Within WC, L12 ScIn<sub>3</sub> (remark: doubtful) is found to have an average v<sub>F</sub> of 6.010 10⁵ m/s.